| Formula | Symmetry | Method | Remark | Result |
|---|---|---|---|---|
| VFeBi | F-43m | SevenNet-0 (machine-learned potential) | - | single-crystal elastic constant C11 138.3 GPa; single-crystal elastic constant C12 73.19 GPa; single-crystal elastic constant C44 -56.39 GPa |
| cubic La3In | Fm-3m | RPBE | doubtful: the cell is unstable against strain in DFT | single-crystal elastic constant C11 23.86 GPa; single-crystal elastic constant C12 38.74 GPa; single-crystal elastic constant C44 24.63 GPa |
| tetragonal Sc2S2Se | I-4m2 | PET-OMAD-S (machine-learned potential) | doubtful: the cell is unstable against strain in DFT | single-crystal elastic constant C11 99.75 GPa; single-crystal elastic constant C12 39.83 GPa; single-crystal elastic constant C13 46.21 GPa; single-crystal elastic constant C33 152.6 GPa; single-crystal elastic constant C44 -45.11 GPa |
| rhombohedral LiNbS3 | R3c | SevenNet-l3i5 (machine-learned potential) | doubtful: the cell is unstable against strain in DFT | single-crystal elastic constant C11 61.75 GPa; single-crystal elastic constant C12 37.70 GPa; single-crystal elastic constant C13 30.26 GPa; single-crystal elastic constant C33 73.63 GPa; single-crystal elastic constant C44 -16.34 GPa |
| tetragonal Ba2ZrSi2O8 | P4bm | SevenNet-0 (machine-learned potential) | - | single-crystal elastic constant C11 167.4 GPa; single-crystal elastic constant C12 74.00 GPa; single-crystal elastic constant C13 45.13 GPa; single-crystal elastic constant C33 71.56 GPa; single-crystal elastic constant C44 -0.03 GPa; ω_max(Γ) of the simulation cell 995.7 1/cm |
| hexagonal RbZnBr3 | P63/mmc | DFT (PBEsol) | - | single-crystal elastic constant C11 30.53 GPa; single-crystal elastic constant C12 11.38 GPa; single-crystal elastic constant C13 6.26 GPa; single-crystal elastic constant C33 43.41 GPa; single-crystal elastic constant C44 -2.27 GPa; ω_max(Γ) of the simulation cell 199.6 1/cm |
| tetragonal Ga2AlAsSb2 | I-4m2 | SevenNet-0 (machine-learned potential) | - | single-crystal elastic constant C11 46.75 GPa; single-crystal elastic constant C12 61.47 GPa; single-crystal elastic constant C13 36.77 GPa; single-crystal elastic constant C33 74.12 GPa; single-crystal elastic constant C44 3.33 GPa |
| HfZr2SnO8 | P-42m | SevenNet-0 (machine-learned potential) | - | single-crystal elastic constant C11 166.3 GPa; single-crystal elastic constant C12 272.4 GPa; single-crystal elastic constant C13 128.3 GPa; single-crystal elastic constant C33 418.1 GPa; single-crystal elastic constant C44 -29.07 GPa; ω_max(Γ) of the simulation cell 681.3 1/cm |